Calculated properties

Task: estimate the r2SCAN+SOC result for Ti2LaSrO6 (#31).
Answer: DOS within ~0.4 eV of E_F 0.295 states/eV per atom

Q: What does vdW-DF-cx give for Zr3SnTe8 (P63mc)?
A: The DOS within ~0.4 eV of E_F is 0.429 states/eV per atom.

Q: What does DFT-PBEsol give for GaAlCuTi6 (#174)?
A: The DOS within ~0.4 eV of E_F is 1.129 states/eV per atom, the G_VRH is 64.11 GPa, the Hill-averaged Young's modulus is 165.3 GPa, the highest zone-center phonon frequency of the computed cell is 371.0 1/cm, the energy relative to the composition-weighted average of Ti6CuGa2 and Ti6CuAl2 in their P-62m forms is 0.042 meV/atom and the Voigt-Reuss-Hill Poisson ratio ν_VRH is 0.289.

Q: What does DFT (LDA) give for Zn_Ga in Sn3GaLa4 (#25) (substituted fraction x = 1/4)?
A: The DOS within ~0.4 eV of E_F is 0.855 states/eV per atom.

Task: estimate the optB88-vdW result for W_Al[0] (site 1 of 6) in Al12W2NbTi (#47) (supercell of 32 atoms).
Answer: DOS within ~0.4 eV of E_F 0.349 states/eV per atom

Q: What does DFT (r2SCAN) give for ZnCu3Te4 (#215)?
A: The DOS within ~0.4 eV of E_F is 0.579 states/eV per atom.

Q: What does DFT (r2SCAN) give for Pd_Sn[0] in Sn2Pd (#225) (supercell of 24 atoms) (remark: doubtful)?
A: The DOS within ~0.4 eV of E_F is 0.419 states/eV per atom.

Task: estimate the hybrid DFT (HSE06) result for ZnNiPd2 (#123).
Answer: DOS within ~0.4 eV of E_F 0.475 states/eV per atom

Task: estimate the DFT (r2SCAN) result for a neutral Ge vacancy in Pd4Ga3Ge (R3) (32-atom cell).
Answer: DOS within ~0.4 eV of E_F 0.287 states/eV per atom

Q: What does DFT (LDA) give for PdV2S2Se4 (C2/m)?
A: The DOS within ~0.4 eV of E_F is 0.329 states/eV per atom.

Q: What does optB86b-vdW give for SnCu3 (#194)?
A: The DOS within ~0.4 eV of E_F is 0.258 states/eV per atom.

Task: estimate the GFN1-xTB (tight binding) result for Se_S in NbS (#187) (3.7% Se doping).
Answer: DOS within ~0.4 eV of E_F 1.660 states/eV per atom

Q: What does r2SCAN+rVV10 give for Pb_Sb in Zn2Ni9Sb (#123) (substituted fraction x = 1/4)?
A: The DOS within ~0.4 eV of E_F is 0.752 states/eV per atom, the electron spin polarization in an energy window around E_F is -48.49 %, the net μ_spin per cell is 12.17 μB and the largest on-site spin moment is 0.554 μB.

Q: What does hybrid DFT (HSE06) give for N_O in AlLa2SrO (#10) (substituted fraction x = 1/6)?
A: The DOS within ~0.4 eV of E_F is 0.349 states/eV per atom.

Task: estimate the hybrid DFT (HSE06) result for a neutral Ta vacancy in ScTaFe4 (F-43m) (24-atom cell).
Answer: DOS within ~0.4 eV of E_F 0.516 states/eV per atom, electron spin polarization in an energy window around E_F -14.83 %, net μ_spin per cell 32.68 μB and largest on-site spin moment 2.842 μB

Task: estimate the hybrid DFT (HSE06) result for Ge substituting for Si in YMo2Si2C (P4/mmm) (1 in 16).
Answer: DOS within ~0.4 eV of E_F 0.352 states/eV per atom